Crystal & Space group & Method & Result \\
\hline
Ta2TeSe2 & P21/m & r²SCAN & average interband ε₂ between 800 and 2500 nm 15 \\
Cr2Zn9Ga3 & P-3m1 & r²SCAN & magnetic moment 0.0 μ_B/atom \\
BaCaTi2O6 & Amm2 & r²SCAN & modulus of rigidity 59.1 GPa; Young's modulus E 148 GPa; Poisson's ratio 0.26; volumetric mass density 4.82 g/cm^3; bulk modulus 73.3 GPa; universal elastic anisotropy (AU) 4.0 \\
SrCa2Au6 & Immm & r²SCAN & enthalpy of formation -0.7 eV/atom \\
CrNi3Pt4 & I4/mmm & r²SCAN & Fermi-level DOS including spin-orbit effects 1.01 per eV per atom; cohesive energy Ec including the spin-orbit interaction 4.92 eV/atom \\
AgAuS2 & P21/c & r²SCAN & theoretical direct band gap 0.77 eV; theoretical Eg^SOC 0.35 eV \\
EuPt4Hg & F-43m & r²SCAN & avg. Bader charge (Eu) 1.52 e; avg. Bader charge (Pt) -0.41 e; avg. Bader charge (Hg) 0.13 e \\
TiNb3Mn4 & P4/mmm & r²SCAN & ε2 at 3 eV excluding the intraband (Drude) term 29; ε2 at 5 eV excluding the intraband (Drude) term 15 \\